Computed values

Q: What does r2SCAN meta-GGA give for AsSSc2 [P6_3/mmc] (remark: metallic, and in good metals electrons carry most of the heat)?
A: The electronic thermal conductivity by Wiedemann Franz at 300 K is 30 W/(m K), the bulk over shear modulus is 1.51, the longitudinal sound speed is 6.54 km/s, the transverse sound speed is 3.87 km/s, the mean sound speed is 4.29 km/s, the Debye temperature is 475 K and the minimum lattice thermal conductivity is 1.1 W/(m K).

Q: What does r2SCAN meta-GGA give for Al3IrPd2Y3 [P-62m] (remark: metallic, and in good metals electrons carry most of the heat)?
A: The electronic thermal conductivity by Wiedemann Franz at 300 K is 19 W/(m K), the bulk over shear modulus is 3.00, the longitudinal sound speed is 4.66 km/s, the transverse sound speed is 2.24 km/s, the mean sound speed is 2.52 km/s, the Debye temperature is 277 K and the minimum lattice thermal conductivity is 0.70 W/(m K).

Q: What does r2SCAN meta-GGA give for N3O2Zr8 [C2/m] (remark: metallic, and in good metals electrons carry most of the heat)?
A: The electronic thermal conductivity by Wiedemann Franz at 300 K is 9.1 W/(m K), the bulk over shear modulus is 1.71, the longitudinal sound speed is 6.92 km/s, the transverse sound speed is 3.96 km/s, the mean sound speed is 4.40 km/s, the Debye temperature is 534 K and the minimum lattice thermal conductivity is 1.4 W/(m K).

Task: estimate the r2SCAN meta-GGA result for AlPd2ScSr [I-4m2] (remark: metallic, and in good metals electrons carry most of the heat).
Answer: electronic thermal conductivity by Wiedemann Franz at 300 K 26 W/(m K), bulk over shear modulus 3.32, longitudinal sound speed 4.28 km/s, transverse sound speed 1.98 km/s, mean sound speed 2.23 km/s, Debye temperature 238 K and minimum lattice thermal conductivity 0.59 W/(m K)